crystal	space group	system	method	remark	result
NbIrLi	P-62m	on the lattice of NbIrZn	PBEsol	doubtful	density of states within about 0.2 eV of the Fermi energy 0.807 states/eV per atom
Cd₂Mg₃ZnS₆	P1, triclinic	-	HSE06	-	transverse elastic wave velocity in the polycrystal 2.559 km/s; Debye temperature from elastic constants 300.5 K
Rb₂K₂CdBi₂	R3̄m, rhombohedral	-	PBEsol	-	Debye temperature from elastic constants 104.6 K
Ca3SSe2	Immm	-	r2SCAN	-	average volume per atom 25 Å³ per atom
Ni₂AuAg₃	P4/mmm, tetragonal	-	OFR2	-	average volume per atom 15 Å³ per atom
CsIrSe₂	P3̄m1, trigonal	-	r2SCAN+D3(BJ)-ATM	-	calculated energy band gap 1.3 eV
TlIn₃H₄S₄	P1, triclinic	-	rVV10	-	ΔEf -0.3 eV per atom
InGaAlN₃	P3m1, trigonal	+1% uniaxial deformation along [0001]	PET-OMAD-S (machine-learned potential)	-	E_strained − E_unstrained 1.177 meV per atom; uniaxial tensile stress (negative in compression) 3.057 GPa
chalcopyrite AgGaSe₂	I4̄2d, tetragonal	+0.8% uniaxial deformation along [110]	PBEsol	-	lowest zone-centre optic mode frequency (negative when imaginary) 24.58 cm-1
Pb₄HgS₂Se₃	R3m, rhombohedral	-	r2SCAN+rVV10	-	hole effective mass (harmonic mean over directions) 0.294 m₀
YCuGa5	P4/mmm	-	r2SCAN	-	density of states within about 0.2 eV of the Fermi energy 0.356 states/eV per atom
Cd₅OSe₄	I4̄m2, tetragonal	cell parameters taken from Cd₅OS₄	r2SCAN	without LO-TO splitting	highest Γ-point phonon frequency 451 cm-1